Computed values

- orthorhombic Ti<sub>5</sub>AlSn<sub>3</sub> in Pnma: r²SCAN formation energy -0.36 eV per atom